Formula, Space group, Case, Method, Remark, Result
ordered Mg0.5Cd0.5S, No. 156, "under uniaxial strain of +3% in the [0001] direction, other dimensions fixed", RPBE, -, total energy per atom referenced to zero strain 5.493 meV per atom; stress along the uniaxial loading direction (positive for tension) 2.285 GPa
ordered Sn0.5Ge0.5O2, No. 119, "ε_biax = -4.5% in the (100) plane, all other strains zero", PET-OMAD-S+D3(BJ) (machine-learned potential), -, total energy per atom referenced to zero strain 66.92 meV per atom; average in-plane stress (σxx + σyy)/2 (tensile > 0) -22.09 GPa
sphalerite ZnTe, -, "ε_biax = -3.6% in the (001) plane, all other strains zero", Stillinger-Weber (force field), -, total energy per atom referenced to zero strain 29.94 meV per atom; average in-plane stress (σxx + σyy)/2 (tensile > 0) -5.512 GPa
CaLi2GeO4, No. 121, "ε_biax = +4.5% in the (001) plane, all other strains zero", PBEsol+D3, -, total energy per atom referenced to zero strain 31.64 meV per atom; average in-plane stress (σxx + σyy)/2 (tensile > 0) 9.183 GPa
rock salt NaBr, -, "ε_biax = +3% in the (111) plane, all other strains zero", DFT-PBEsol, -, total energy per atom referenced to zero strain 5.074 meV per atom; average in-plane stress (σxx + σyy)/2 (tensile > 0) 1.311 GPa
zinc blende GaP, No. 216, biaxially strained by +1.2% in the (001) plane, PET-OMAD-S (machine-learned potential), -, total energy per atom referenced to zero strain 2.034 meV per atom; average in-plane stress (σxx + σyy)/2 (tensile > 0) 1.371 GPa
zinc blende BeS, No. 216, [111] axis strained uniaxially by +2.4%, PET-MAD-S 1.6 (machine-learned potential), -, total energy per atom referenced to zero strain 5.074 meV per atom; stress along the uniaxial loading direction (positive for tension) 4.613 GPa
CaC2-type YC2, -, [001] axis strained uniaxially by -1%, PET-OMat-S (machine-learned potential), -, total energy per atom referenced to zero strain 1.826 meV per atom; stress along the uniaxial loading direction (positive for tension) -4.479 GPa
CuAu-ordered GaP0.5As0.5, -, biaxially strained by +1.5% in the (001) plane, PBE+D3, -, total energy per atom referenced to zero strain 3.542 meV per atom; average in-plane stress (σxx + σyy)/2 (tensile > 0) 1.704 GPa
zinc blende InP, No. 216, biaxially strained by +1.5% in the (111) plane, GFN1-xTB (tight binding), -, total energy per atom referenced to zero strain 4.461 meV per atom; average in-plane stress (σxx + σyy)/2 (tensile > 0) 1.770 GPa
zinc blende ZnSe, No. 216, "ε_biax = +2% in the (001) plane, all other strains zero", DFT-PBEsol, -, total energy per atom referenced to zero strain 6.244 meV per atom; average in-plane stress (σxx + σyy)/2 (tensile > 0) 2.594 GPa
3R-CaSi2, R-3m, "+2.4% uniaxial strain along [1-100], other dimensions held", PET-OMat-S (machine-learned potential), -, total energy per atom referenced to zero strain 5.180 meV per atom; stress along the uniaxial loading direction (positive for tension) 2.903 GPa
B2AsSb, No. 115, biaxially strained by +1.2% in the (001) plane, PET-MAD-S 1.6 (machine-learned potential), -, total energy per atom referenced to zero strain 3.319 meV per atom; average in-plane stress (σxx + σyy)/2 (tensile > 0) 2.751 GPa
C, No. 166, biaxially strained by -1% in the (0001) plane, GFN1-xTB (tight binding), -, total energy per atom referenced to zero strain 8.264 meV per atom; average in-plane stress (σxx + σyy)/2 (tensile > 0) -15.59 GPa
AuLaGe, No. 186, biaxially strained by +0.75% in the (0001) plane, DFT (LDA), -, total energy per atom referenced to zero strain 1.046 meV per atom; average in-plane stress (σxx + σyy)/2 (tensile > 0) 1.038 GPa
GaBNP, P3m1, +3.6% biaxial strain in the (0001) plane, DFT-PBE, -, total energy per atom referenced to zero strain 35.19 meV per atom; average in-plane stress (σxx + σyy)/2 (tensile > 0) 12.01 GPa
ordered Si0.5Ge0.25Sn0.25, No. 25, "ε_biax = +2.25% in the (001) plane, all other strains zero", PET-OMAD-S (machine-learned potential), -, total energy per atom referenced to zero strain 10.65 meV per atom; average in-plane stress (σxx + σyy)/2 (tensile > 0) 3.041 GPa
c-BN, -, [001] axis strained uniaxially by +3.6%, DFT-r2SCAN, -, total energy per atom referenced to zero strain 17.55 meV per atom; stress along the uniaxial loading direction (positive for tension) 27.23 GPa
face-centered cubic Ir, -, "[001], [110] shear strain component = +2.25%", GFN1-xTB (tight binding), -, total energy per atom referenced to zero strain 3.430 meV per atom; τ_shear 2.979 GPa
wurtzite ZnS, P63mc, +2.25% biaxial strain in the (0001) plane, Stillinger-Weber (force field), -, total energy per atom referenced to zero strain 5.701 meV per atom; average in-plane stress (σxx + σyy)/2 (tensile > 0) 2.132 GPa
cubic BAs, F-43m, +1.2% biaxial strain in the (110) plane, DFT (LDA), -, total energy per atom referenced to zero strain 4.304 meV per atom; average in-plane stress (σxx + σyy)/2 (tensile > 0) 4.257 GPa
diamond-cubic Ge, No. 227, biaxially strained by +0.75% in the (001) plane, PW91, -, total energy per atom referenced to zero strain 0.931 meV per atom; average in-plane stress (σxx + σyy)/2 (tensile > 0) 0.820 GPa
Ca3BN3, No. 123, biaxially strained by -2.4% in the (001) plane, PBE+rVV10L, -, total energy per atom referenced to zero strain 10.19 meV per atom; average in-plane stress (σxx + σyy)/2 (tensile > 0) -4.761 GPa
CsO, No. 71, biaxially strained by +2.4% in the (001) plane, DFT-PBEsol, -, total energy per atom referenced to zero strain 3.921 meV per atom; average in-plane stress (σxx + σyy)/2 (tensile > 0) 1.142 GPa
hcp Ag, P63/mmc, +2% uniaxial strain along [1-100], EAM (force field), -, total energy per atom referenced to zero strain 2.094 meV per atom; stress along the uniaxial loading direction (positive for tension) 1.949 GPa
Hf2Ge, I4/mcm, +2.4% biaxial strain in the (001) plane, DFT-r2SCAN, -, total energy per atom referenced to zero strain 20.32 meV per atom; average in-plane stress (σxx + σyy)/2 (tensile > 0) 6.901 GPa
alpha-AlLiO2, No. 166, "[0001], [1-100] shear strain component = +3.38%", PET-MAD-S 1.6 (machine-learned potential), -, total energy per atom referenced to zero strain 2.142 meV per atom; τ_shear 2.606 GPa
cubic Li3Sb, -, [111] axis strained uniaxially by +0.5%, revTPSS, -, total energy per atom referenced to zero strain -0.241 meV per atom; stress along the uniaxial loading direction (positive for tension) 0.549 GPa
B3N2As, I-4m2, +1.6% biaxial strain in the (001) plane, PET-MAD-S 1.6 (machine-learned potential), -, total energy per atom referenced to zero strain 5.027 meV per atom; average in-plane stress (σxx + σyy)/2 (tensile > 0) 6.191 GPa
Cu, Fm-3m, -2.25% biaxial strain in the (001) plane, DFT (LDA), doubtful, total energy per atom referenced to zero strain 7.612 meV per atom
D022 TaAl3, I4/mmm, -1.2% biaxial strain in the (110) plane, EAM (force field), -, total energy per atom referenced to zero strain 3.213 meV per atom; average in-plane stress (σxx + σyy)/2 (tensile > 0) -2.585 GPa
galena (PbS), -, biaxially strained by +1.2% in the (001) plane, PET-MAD-S 1.6 (machine-learned potential), -, total energy per atom referenced to zero strain 3.420 meV per atom; average in-plane stress (σxx + σyy)/2 (tensile > 0) 1.629 GPa